According to HSE06 ΔSCF on r²SCAN+rVV10 geometries, a surface Hf atom (bonded to 6 O, and to Cl of the adsorbate; 1.4 Å below the adsorbate-free surface's top heavy atom) beside intact adsorbed SiMe2Cl2 on amorphous HfO2 surface at a coverage of 6.7 OH per nm² (coverage 0.84 per nm²) (remark: its lab check passed, but had no case like this; one small patch, and a learned potential made the glass; its calibration, in a metal, may not carry over; at best metastable, as a reacted form is lower; a bond of the surface opens; less sure for a transition metal in a compound) has a Hf 4f7/2 BE (vs. E_vac of the adsorbate-free surface, one-point calibration to experiment) of 21.25 eV.
According to harmonic transition-state theory on optB88-vdW//rev-vdW-DF2, the dissociation of adsorbed CH3OH into adsorbed CH2OH and H on Cl-precovered Mo(110) (8.9 Cl atoms per nm²) (1.12 nm² cell) (remark: the same calculation in rev-vdW-DF2 missed its lab check on clean surfaces' barriers; the layer rearranges into a higher form than its reference, and a lower one may exist) has a 200 °C forward rate constant, log10(k/s⁻¹) of -5.9, a 300 °C forward rate constant, log10(k/s⁻¹) of -3.1, a 400 °C forward rate constant, log10(k/s⁻¹) of -1.1, a log10 of the reverse reaction rate per site in s⁻¹ at unit coverages and 300 °C of 9.6 and a common logarithm of the reaction probability per surface collision from the gas phase at 300 °C, layer blocking not included of -15.5.